DFT results

When antifluorite Li2Te is calculated with r²SCAN, the net magnetic moment μ is 0.0 Bohr magnetons per atom. When TaPdPt2 (space group Pmmn, no. 59) is calculated with r²SCAN, the net magnetic moment μ is 0.0 Bohr magnetons per atom. We ran r²SCAN+rVV10 on BaCdBiP (space group I4/mmm, no. 139) and found that its net magnetic moment μ is 0.0 Bohr magnetons per atom. We ran r²SCAN+rVV10 on KBr4Cl (space group Cmcm, no. 63) and found that its net magnetic moment μ is 0.0 Bohr magnetons per atom. We ran r²SCAN+rVV10 on ZnAl2SiP4 (space group P2221) and found that its net magnetic moment μ is 0.0 Bohr magnetons per atom. When Sc6Nb2C5 (space group R-3m, no. 166) is calculated with r²SCAN+rVV10, the net magnetic moment μ is 0.0 Bohr magnetons per atom. When ZrOsSb (space group F-43m, no. 216) is calculated with r²SCAN, the net magnetic moment μ is 0.0 Bohr magnetons per atom. When ScZn10Al2 (space group Immm, no. 71) is calculated with r²SCAN+rVV10, the net magnetic moment μ is 0.0 Bohr magnetons per atom. When TlAlO2 (space group I-42d) is calculated with r²SCAN, the net magnetic moment μ is 0.0 Bohr magnetons per atom. When TlGa2AsSe6 (space group P1, no. 1) is calculated with r²SCAN+rVV10, the net magnetic moment μ is 0.0 Bohr magnetons per atom. When AgTiO(AsO4) (space group Pna21) is calculated with r²SCAN, the net magnetic moment μ is 0.0 Bohr magnetons per atom. We ran r²SCAN on ordered Hf0.25Zr0.5Ti0.25 (space group P-6m2, no. 187) and found that its net magnetic moment μ is 0.0 Bohr magnetons per atom. We ran r²SCAN on SrZnBi2 (space group I4/mmm, no. 139) and found that its net magnetic moment μ is 0.0 Bohr magnetons per atom. When Co8S9Cl60 (space group P2) is calculated with r²SCAN, the net magnetic moment μ is 0.0 Bohr magnetons per atom. When BaCdAlH (space group P4/nmm) is calculated with rev-vdW-DF2, the net magnetic moment μ is 0.0 Bohr magnetons per atom. When LaCuSi3 (space group I4mm, no. 107) is calculated with LDA, the net magnetic moment μ is 0.0 Bohr magnetons per atom. In experiments on Co2TaAl (Fm-3m), the saturation moment per atom is 0.375 μB (L2_1). We ran r²SCAN on L21 Co2TaAl and found that its net magnetic moment μ is 0.5 Bohr magnetons per atom. When BeInAlTe4 (space group I-4, no. 82) is calculated with r²SCAN+rVV10, the net magnetic moment μ is 0.0 Bohr magnetons per atom. We ran r²SCAN on MgAl2Cl6 (space group R-3) and found that its net magnetic moment μ is 0.0 Bohr magnetons per atom. We ran r²SCAN on WTcP2 (space group P-6m2, no. 187) and found that its net magnetic moment μ is 0.0 Bohr magnetons per atom. When AgCdVO4 (space group Cmcm, no. 63) is calculated with r²SCAN, the net magnetic moment μ is 0.0 Bohr magnetons per atom. We ran r²SCAN on Li2CdSnS4 (space group I-42m, no. 121) and found that its net magnetic moment μ is 0.0 Bohr magnetons per atom. When Hg3TaOF5 (space group P1, no. 1) is calculated with r²SCAN+rVV10, the net magnetic moment μ is 0.0 Bohr magnetons per atom. When LiCa3AsO6 (space group R-3c, no. 167) is calculated with r²SCAN, the net magnetic moment μ is 0.0 Bohr magnetons per atom.